Within HSE06 hybrid DFT, the arsenic vacancy (V_As) close to the interface of gallium-terminated GaAs(001) with HfO2 (7.6 Å into the GaAs from interface 1, the upper cation-terminated (001) face of GaAs against HfO2, at a site bonded to 4 Ga) (remark: one site in one model; one charge is only metastable; includes a wider rearrangement of the stack; this method missed its lab check) is found to have a -1/-2 trap level above the GaAs valence band edge of 1.44 eV, a (-1/-2) charge transition level below the CBM of GaAs of -0.19 eV, a thermodynamic transition level ε(-1/-2) relative to the valence band maximum of amorphous HfO2 of 3.58 eV and a separation between the amorphous HfO2 conduction-band edge and the -1/-2 trap level, EC − Et of 1.97 eV.